Within rev-vdW-DF2, Ta(CH3O)2(NH2)* + H* → Ta(CH3O)(NH2)* + CH3OH* on the N-terminated ε-TaN(10-11) surface (remark: this method missed its lab check; probably too high; only an estimate, as no saddle converged) is found to have a barrier height from the separately adsorbed reactants of 1.60 eV.